First-principles data

At the revPBE level, ZrMoTe4 (space group P2/m) (remark: doubtful: it includes the strain energy of another functional's geometry) shows an energy of formation of -0.4 eV/atom.
According to PW91, SnSi2S6 (space group C2) (remark: doubtful: it includes the strain energy of another functional's geometry) has an energy of formation of -0.5 eV/atom.
At the GGA-PBE level, cubic Fe21In2B6 (space group Fm-3m, No. 225) shows an energy of formation of -0.1 eV/atom.
According to optB88-vdW, rhombohedral La2Ag17 (space group R-3m, No. 166) (remark: doubtful: it includes the strain energy of another functional's geometry) has an energy of formation of -0.1 eV/atom.
At the PET-MAD-S 1.6 (machine-learned potential) level, HfTiGe2 (space group Cmmm) shows an energy of formation of -0.4 eV/atom.
At the GGA-PBEsol level, Hf3N2 (space group R3m) shows an energy of formation of -1.5 eV/atom.
According to GGA-PBEsol, tetragonal LiMnPO4 (space group P-42c, No. 112) has an energy of formation of -2.1 eV/atom.
According to SCAN, cubic La3YSc4O12 (space group Im-3m, No. 229) (remark: doubtful: it includes the strain energy of another functional's geometry) has an energy of formation of -3.7 eV/atom.